Calculated properties

## NbCoNiAl(110) surface in F-43m, no. 216, 6.3 Å slab
HSE results
net moment: 0.44 μB/atom

## Y2CN2O2 in P63/mmc
PBE0 results
calculated widest gap near the Fermi level: 5.917 eV
calculated gap between filled and empty levels: 5.917 eV

## inverse perovskite Ca3TlN, Na_Ca, site fraction 1/24
DFT-LDA results
remark: doubtful
density of states within about 0.4 eV of the Fermi level: 0.685 states/eV per atom

## Rh3Ga(100) surface in I4/mmm, no. 139, 5.7 Å slab
r²SCAN results
surface energy: 2.22 J/m2

## MnGaSn, (001) slab, thickness ~12 Å, Ge replacing the outermost Sn atoms
r²SCAN results
calculated band gap: 0.00 eV

## Pb4Sn4S4Te3Se in Cm, no. 8
PET-OMat-S (machine-learned potential) results
elastic Debye temperature: 159.8 K

## Y3AlO in Pm-3m, no. 221, neutral Al_Y, calculated in a cell of 40 atoms
HSE results
density of states within about 0.4 eV of the Fermi level: 0.492 states/eV per atom

## Ba2TiSe4 in P21/m
r²SCAN results
lattice constant a: 7.187 Å
lattice constant b: 7.103 Å
lattice constant c: 9.255 Å

## Sr3NbAl2O9 in P-3m1, no. 164, neutral V_Sr (site 2 of 2), calculated in a cell of 45 atoms
optB86b-vdW results
density of states within about 0.4 eV of the Fermi level: 0.456 states/eV per atom

## Y2Fe3RuAs2P2 in C2, no. 5
HSE results
density of states within about 0.4 eV of the Fermi level: 0.261 states/eV per atom
energy of mixing from YRu2AsP and YFe2AsP in the I4mm structure: 13.22 meV/atom

## Li4SSe in P4/mmm, no. 123, Cl_S, site fraction 1/4
MS-PBEl results
calculated widest gap near the Fermi level: 3.311 eV
calculated gap between filled and empty levels: 0.000 eV

## La2Pd3TiSn4 in C222, no. 21, Pb_Sn (site 2 of 3), site fraction 1/12
r²SCAN results
substitution energy: 0.59 eV

## Rh4Ni3Ge in I4/mmm, no. 139
PET-OMat-S (machine-learned potential) results
remark: without LO-TO splitting
top optical phonon: 254 cm-1

## NaGdCoWO6 in P21, no. 4, Cu_Co, site fraction 1/4
GGA-PBEsol results
density of states within about 0.4 eV of the Fermi level: 0.356 states/eV per atom
spin polarisation near the Fermi level: -84.22 %
net spin moment of the cell: 38 μB
largest spin moment on one atom: 6.860 μB

## SrCa2ZnO4 in Cmcm, no. 63, Al_Zn, site fraction 1/4
HSE results
calculated widest gap near the Fermi level: 4.286 eV
calculated gap between filled and empty levels: 0.000 eV

## BaCaZn in P21/m, no. 11
GGA-PBEsol results
volume: 36.3 Å³/atom

## Ca6TiO8 in Fm-3m, no. 225
SevenNet-l3i5 (machine-learned potential) results
bulk modulus: 100 GPa

## CaAg5F8 in I-4, no. 82
N12 results
density of states within about 0.4 eV of the Fermi level: 0.487 states/eV per atom

## Cr3N2(0001) surface in R-3c, no. 167, 7.1 Å slab
GGA-PBEsol results
density of states within about 0.2 eV of the Fermi level: 0.954 states/eV per atom

## K4SnPbSe2Te2 in Pm, no. 6
GGA-PBEsol results
hole mass (harmonic mean over directions): 0.499 m_e
energy of mixing from K2PbSeTe and K2SnSeTe in the P21/m structure: 0.429 meV/atom

## LaPdSi in P213, no. 198
MACE-MPA-0 (machine-learned potential) results
bulk modulus: 90 GPa

## LaYInGa, (110) slab, thickness ~8 Å, Pb replacing the outermost In atoms
HSE results
calculated band gap: 0.00 eV

## Ca2Pd6Sb in C2/m, no. 12
r2SCAN-L results
remark: doubtful: it includes the strain energy of another functional's geometry
energy of formation: -0.60 eV/atom

## YCo2Zn in R3m, no. 160
SevenNet-l3i5 (machine-learned potential) results
elastic constant C44: 26.58 GPa
Poisson's ratio (Hill average): 0.364
longitudinal speed of sound in a polycrystal: 4.749 km/s
transverse speed of sound in a polycrystal: 2.197 km/s
elastic Debye temperature: 287.2 K

## V6CrGe in Pm-3, no. 200, neutral Ge_Cr, calculated in a cell of 32 atoms
r²SCAN results
density of states within about 0.4 eV of the Fermi level: 0.919 states/eV per atom

## Ga2Al2AsSb3 in Pm, no. 6
r²SCAN results
lattice constant a: 8.596 Å
lattice constant b: 4.272 Å
lattice constant c: 12.00 Å

## TiCoAl in P63/mmc, no. 194
HSE results
remark: doubtful: the average over energy may be far from the value at the Fermi level itself, and can even change the other way
density of states within about 0.4 eV of the Fermi level: 0.189 states/eV per atom

## InAl4N5 in I-4, no. 82
GGA-PBEsol results
remark: doubtful
hole mass (harmonic mean over directions): 0.606 m_e

## TaW3Mo2 in P4/mmm, no. 123, Bi_W (next to 4 Mo and 4 W), site fraction 1/12
HSE results
density of states within about 0.4 eV of the Fermi level: 0.432 states/eV per atom

## V4Cr3Ru in Pmmm, no. 47
r²SCAN results
calculated band gap: 0.00 eV

## WMo4S10 in Cm, no. 8, atomically thin sheet, 1-layer-thick film
r²SCAN results
remark: doubtful
hole mass (harmonic mean over directions): 2.750 m_e

## Cs2AgRhF6 in Fm-3m
GGA-PBEsol results
lowest optical phonon at the zone centre (negative if imaginary): 67.12 cm⁻¹